CuAu-ordered InGaP2 [P-4m2]
functional: DFT (PBEsol)
Hill-averaged shear modulus G_H: 40.48 GPa
E_Hill: 102.9 GPa
highest Γ-point phonon frequency of the simulation cell: 340.4 cm⁻¹
enthalpy of mixing ΔH_mix from the F-43m end members InP and GaP: 24.39 meV/atom
Poisson's ratio (Hill): 0.271
longitudinal wave velocity of the polycrystalline aggregate: 5.334 km s⁻¹

rock-salt SrS [Fm-3m]
functional: B3LYP
theoretical smallest valence-to-conduction band gap at the same k-point: 4.787 eV
measured: smallest direct gap 4.83 eV (NaCl structure, 2 K, at X)